Simulation summary

r2SCAN on HSE06 geometries predicts that Au on the Ga site in hexagonal GaN (charge -1, spin 1/2, about C3v symmetry, nucleus: Au with 4 N at 2.15 to 2.22 Å, part of the defect and with the most spin) has a N↑ − N↓ in the atom's Voronoi cell of 0.392 electrons.

GGA-PBEsol predicts that tetragonal Pt2Si in I4/mmm (in tension along [001], other stresses relaxed) (remark: not checked against measurements; in r2SCAN an instability sets in before the peak) has a nominal tensile strain at the stress maximum of 42.5 %.

RPBE gives a threefold-coordinated Ga atom with one dangling bond and three N neighbours, near the interface between SiO2 and the polar faces of Al0.25Ga0.75N (0.6 Å into the Al0.25Ga0.75N from interface 1, the metal face, (0001), of Al0.25Ga0.75N against SiO2, total charge 0, reaction: among the atoms of Ga-H + HCl, a step that breaks Ga-O, Ga-H and Cl-H and forms Al-Cl and H-H) (remark: one path at one site in one model; an end point may not be fully relaxed; may include a change elsewhere in the stack; the path dips below its end; not checked against measurements) a final-state energy relative to the isolated neutral passivated site and gas-phase HCl of 0.48 eV.

r²SCAN gives a Zn atom (neighbours O at 1.87, 1.94, 2.05 and 2.14 Å; nearest metal Ga at 2.91 Å; 2.15 Å from the defect) at an O vacancy with one H 3.1 Å away (charge 0; as H on metal; the missing O was bonded to 2 In and 2 Ga; the metals nearest to the vacant site are Zn at 2.2 Å, In at 2.2 Å, In at 2.3 Å, In at 2.5 Å and Ga at 3.6 Å) in In-Ga-Zn oxide (amorphous, 3:2:1 metal atomic ratio) (remark: a learned potential made the glass; it may ionize in a larger cell; this form is never the stable one in HSE06) a spin-up minus spin-down s-electron count in the atomic PAW sphere of 0.004 electrons, a spin-up minus spin-down p occupancy of the atom's PAW sphere of 0.006 electrons and a nd↑ − nd↓ in the atom's PAW sphere of 0.011 electrons.